- Al at the symmetric Σ9 (221)[1-10] tilt GB in Mo (bcc), boundary loaded with 1.12 solute atoms per nm²: DFT (r2SCAN) (remark: this method missed its lab check) segregation energy at the most stable site, relative to the most stable site in bulk Mo (negative = bound) -0.60 eV